| Compound | System | Theory | Remark | E_seg at the most favorable segregation site, relative to a substitutional site in bulk Mo (negative if bound) [eV] |
|---|---|---|---|---|
| bcc Mo Σ13 (431)[-111] symmetric tilt grain boundary containing In | A = 1.01 nm² per solute | GGA-PBEsol | the same calculation in r2SCAN missed its lab check | -0.78 |